First-principles data

Mg2CuInS4 (I-42m) by EV93 (remark: doubtful) -> hole eff. mass (directional harmonic avg.) 1.143 m₀
FePt3Cu2 (Cmmm), (010) surface, 5.8 Å film by HSE -> calculated electronic band gap 0.00 eV
LaSnSe (100) surface (I4/mmm), 8.4 Å slab by HSE -> WF 4.37 eV
LiMgH3 (R-3) by WC (remark: doubtful) -> hole eff. mass (directional harmonic avg.) 1.094 m₀